DFT results

[HSE06] Ba2N (dibarium nitride) [R-3m], r2SCAN structure (remark: without dispersion, so weakly bound layers or chains may lie too far apart): Sharvin conductance per unit area through the (0001) plane = 0.0387 ×10¹⁵ S/m², Sharvin conductance per unit area through the (10-10) plane = 0.215 ×10¹⁵ S/m², Sharvin conductance per unit area through the (11-20) plane = 0.223 ×10¹⁵ S/m², Sharvin conductance per unit area through the (10-11) plane = 0.213 ×10¹⁵ S/m²
[LAK] TlPd5Se [P4/mmm], r2SCAN structure: Sharvin conductance per unit area through the (001) plane = 0.317 ×10¹⁵ S/m², Sharvin conductance per unit area through the (100) plane = 0.324 ×10¹⁵ S/m², Sharvin conductance per unit area through the (110) plane = 0.369 ×10¹⁵ S/m², Sharvin conductance per unit area through the (101) plane = 0.350 ×10¹⁵ S/m², Sharvin conductance per unit area through the (111) plane = 0.374 ×10¹⁵ S/m²
[PBEsol] PdTiSi [Pnma], r2SCAN structure, axes b < a < c: Sharvin conductance per unit area through the (111) plane = 0.0809 ×10¹⁵ S/m²
[r2SCAN + spin-orbit coupling] YNiGe2 [Cmcm], r2SCAN structure, axes a < c < b: Sharvin conductance per unit area through the (001) plane = 0.563 ×10¹⁵ S/m², Sharvin conductance per unit area through the (100) plane = 0.545 ×10¹⁵ S/m², Sharvin conductance per unit area through the (010) plane = 0.375 ×10¹⁵ S/m², Sharvin conductance per unit area through the (110) plane = 0.541 ×10¹⁵ S/m², Sharvin conductance per unit area through the (101) plane = 0.545 ×10¹⁵ S/m², Sharvin conductance per unit area through the (011) plane = 0.557 ×10¹⁵ S/m²